Task: estimate the DFT (LDA) result for a (010)-oriented Mg2PdAu6 surface (C2/m) (7.9 Å thick) (remark: doubtful).
Answer: density of states within about 0.2 eV of the Fermi level 0.356 states/eV per atom

Task: estimate the GFN1-xTB (tight binding) result for Nb8Se3S (I4mm) (remark: doubtful: it relaxed to a cell whose proportions differ from the given one's by over 8%).
Answer: volume 17 Å³ per atom

Q: What does vdW-DF-C09 give for ZrTaNbMoS8 (Pmm2) (remark: doubtful: a missing or small moment may come from starting with too little spin, or none)?
A: The net magnetic moment is 0.0 μB per atom.

When bulk CaF2 (Fm-3m) is measured, the band gap is 12.5 eV.
Task: estimate the hybrid DFT (HSE06) result for a (311)-oriented CaF2 surface (Fm-3m) (8.2 Å thick).
Answer: theoretical band gap 7.3 eV

Q: What does DSH give for a neutral Sn interstitial in BaVSnF6 (P1) (27-atom cell) (remark: doubtful)?
A: The theoretical widest gap near the Fermi level is 2.330 eV.

Task: estimate the DFT (r2SCAN) result for BaCaSbBr (R-3m).
Answer: lattice constant a 5.245 Å and lattice constant c 39.02 Å

Task: estimate the DFT (LDA) result for the (110) surface of Zn3Al (P4/mmm) (5.9 Å film) (remark: doubtful).
Answer: density of states within about 0.2 eV of the Fermi level 0.469 states/eV per atom

Task: estimate the r2SCAN+rVV10 result for neutral O_i in Cs2InCrBr6 (Fm-3m) (supercell size: 30 atoms) (remark: not the ground state).
Answer: net spin moment of the cell 11 μB and largest spin moment on one atom 3.643 μB

Task: estimate the DFT (PBEsol) result for BaSrMgAs2 (Cmc2_1).
Answer: transverse speed of sound in a polycrystal 2.365 km/s and elastic Debye temperature 252.4 K

Q: What does DFT (r2SCAN) give for neutral Sc_i in ScInN2 (P1) (supercell size: 24 atoms)?
A: The theoretical widest gap near the Fermi level is 1.577 eV and the theoretical gap between filled and empty levels is 0.000 eV.

Q: What does hybrid DFT (HSE06) give for Y5Ge4 (C2/m)?
A: The theoretical band gap is 0.0 eV.

Q: What does DFT (r2SCAN) give for HfZrTa4 (F-43m)?
A: The density of states within about 0.4 eV of the Fermi level is 1.869 states/eV per atom.

Q: What does OFR2 give for In_Hf in orthorhombic-II HfO2 (1/8 substitution) (remark: doubtful: it includes the strain energy of another functional's geometry)?
A: The substitution energy is 7.9 eV.

Q: What does DFT (LDA) give for Pd3PtSn8 (Pm-3m) (remark: doubtful: it includes the strain energy of another functional's geometry)?
A: The energy of mixing from PtSn2 and PdSn2 in the Fm-3m structure is 2.909 meV/atom.

Task: estimate the MS1 result for a (100)-oriented TaPd surface (P4/nmm) (4.9 Å thick) (remark: doubtful: it includes the strain energy of another functional's geometry).
Answer: surface energy 2.6 J/m²

Task: estimate the hybrid DFT (HSE06) result for Cu substituting for Pd (5-fold site) in LaPd2Al4Si (P4/nmm) (1 in 8).
Answer: density of states within about 0.4 eV of the Fermi level 0.283 states/eV per atom

Task: estimate the mTASK result for CaIrGaAl (R3m).
Answer: density of states within about 0.4 eV of the Fermi level 0.325 states/eV per atom

Q: What does DFT (r2SCAN) give for Au_Ag (site 2 of 4) in Ag4HgGe2S7 (Cc) (1/8 substitution) (remark: doubtful: the cells may differ in a second way, such as a distortion that only some of them made, so their differences needn't come from the stated change)?
A: The mean distance from the doped site to its 4 nearest neighbours is 2.640 Å.

Q: What does DFT (r2SCAN) give for Ti2Pd3Au4 (C2/m)?
A: The formation energy is -0.5 eV per atom.

Q: What does r2SCAN+D3(BJ) give for a (110)-oriented La2AgP2O surface (C2/m) (4.0 Å thick)?
A: The electron affinity is 2.1 eV.

Task: estimate the r2SCAN+rVV10 result for Al_Ge (8-fold site) in Pd25Ge9 (P-3) (1/9 substitution).
Answer: density of states within about 0.4 eV of the Fermi level 0.415 states/eV per atom

Task: estimate the DFT (PBEsol) result for CaRh6Ge3Sb (P-6m2).
Answer: density of states within about 0.4 eV of the Fermi level 0.400 states/eV per atom

Q: What does DFT (r2SCAN) give for neutral V_Cu in Hf2TiCu4Si4 (C2/m) (supercell size: 33 atoms)?
A: The density of states within about 0.4 eV of the Fermi level is 0.406 states/eV per atom.

Task: estimate the vdW-DF-cx result for a (100)-oriented Li3ClI2 surface (Imm2) (8.6 Å thick).
Answer: electron affinity 2.2 eV

When undoped ZnSiAs2 (chalcopyrite, I-42d) is measured, the band gap is 1.7 eV (298 K).
Task: estimate the hybrid DFT (HSE06) result for Ga substituting for Si in chalcopyrite ZnSiAs2 (I-42d) (25% Ga).
Answer: theoretical widest gap near the Fermi level 1.637 eV and theoretical gap between filled and empty levels 0.000 eV

Q: What does DFT (r2SCAN) give for As substituting for Ge (site 1 of 3) in Ba2Mg3AlGe4 (P-4m2) (5% As) (remark: doubtful: the cells may differ in a second way, such as a distortion that only some of them made, so their differences needn't come from the stated change)?
A: The lattice constant a is 4.696 Å, the lattice constant c is 10.99 Å, the mean distance from the doped site to its 4 nearest neighbours is 2.690 Å and the change in volume per atom is 0.239 %.

Task: estimate the hybrid DFT (HSE06) result for Si_Cu in kusachiite (Bi2CuO4) (1/4 substitution) (remark: not the ground state; doubtful: it includes the strain energy of another functional's geometry).
Answer: substitution energy -1.8 eV

Q: What does rMS-RPBEl give for neutral V_La (next to 3 As and 3 Te) in La4AsTe3 (R-3m) (supercell size: 32 atoms)?
A: The density of states within about 0.4 eV of the Fermi level is 0.505 states/eV per atom.

Q: What does DFT (r2SCAN) give for a (110)-oriented Ti2MoCu surface (Fm-3m) (8.7 Å thick)?
A: The surface energy is 2.2 J/m².

Task: estimate the B1WC result for AgAlTeSe (I2_12_12_1).
Answer: theoretical band gap 1.6 eV

Q: What does DFT (r2SCAN) give for As substituting for Te in Ge2SeTe (R3m) (1 in 7)?
A: The lattice constant a is 3.996 Å, the lattice constant c is 21.94 Å, the mean distance from the doped site to its 6 nearest neighbours is 2.840 Å and the change in volume per atom is -1.613 %.

Q: What does DFT (r2SCAN) give for Cu2HfS3 (P2_1/m)?
A: The formation energy is -1.0 eV per atom.